When interstitial Si in alpha-quartz SiO2 in P3221 (net spin 0 μB at charge +2 and 1 μB at charge +1, in a metastable form at charge +2) is calculated with DD-r2SCAN, the ΔQ in the one-dimensional configuration coordinate diagram (+2/+1) is 8.50 amu^½ Å and the largest atom displacement on changing charge state, +2/+1 is 0.81 Å.
We ran DD-r2SCAN on Fe at an interstitial site (Fe_i) in beta-Si3N4 (spin-polarized, total moment 2 μB at charge state 0 and 3 μB at charge state -1, not the lowest-energy structure but a metastable one at charge state -1) and found that its ΔQ in the one-dimensional configuration coordinate diagram (0/-1) is 3.53 amu^½ Å and its largest atom displacement on changing charge state, 0/-1 is 0.49 Å.
We ran HSE06 on Ir at an interstitial site (Ir_i) in m-HfO2 (total magnetic moment 0 μB for q = +1 and 1 μB for q = 0) (remark: one charge is never the lowest (negative U)) and found that its ΔQ in the one-dimensional configuration coordinate diagram (+1/0) is 6.41 amu^½ Å and its largest atom displacement on changing charge state, +1/0 is 0.43 Å.
When Ga on Si's site next to a vacancy of Si in zinc-blende SiGe in F-43m (an ordered alloy, net spin 1 μB at charge 0 and 0 μB at charge -1) is calculated with HSE06 (remark: the same atoms are lower as another defect; the spin is unsure; may be a broken-symmetry spin state), the ΔQ in the one-dimensional configuration coordinate diagram (0/-1) is 2.78 amu^½ Å and the largest atom displacement on changing charge state, 0/-1 is 0.27 Å.
We ran HISS on a Cl-for-C substitution (Cl_C) in 4H-SiC (h configuration on the C sublattice, M(q = +2) = 1 μ_B, M(q = +1) = 0 μ_B) (remark: the spin is unsure) and found that its ΔQ in the one-dimensional configuration coordinate diagram (+2/+1) is 0.96 amu^½ Å and its largest atom displacement on changing charge state, +2/+1 is 0.11 Å.
We ran HSE06 on the O self-interstitial (O_i) in InGaZnO4 in P2/m, monoclinic (no cation disorder, net spin moment per supercell 1 μB in charge state +1 and 0 μB in charge state 0) and found that its ΔQ in the one-dimensional configuration coordinate diagram (+1/0) is 3.12 amu^½ Å and its largest atom displacement on changing charge state, +1/0 is 0.13 Å.
When a substitutional Be impurity (Be_Si) in diamond cubic Si in Fd-3m, cubic (total magnetic moment 0 μB for q = 0 and 1 μB for q = -1) is calculated with DD-r2SCAN (remark: the spin is unsure; depends on the cell's size), the ΔQ in the one-dimensional configuration coordinate diagram (0/-1) is 0.90 amu^½ Å and the largest atom displacement on changing charge state, 0/-1 is 0.08 Å.
We ran HSE06 on In on Zr's site in monoclinic ZrO2 in P21/c (net spin 2 μB at charge +1 and 1 μB at charge 0) (remark: the same atoms are lower as another defect) and found that its ΔQ in the one-dimensional configuration coordinate diagram (+1/0) is 2.65 amu^½ Å and its largest atom displacement on changing charge state, +1/0 is 0.18 Å.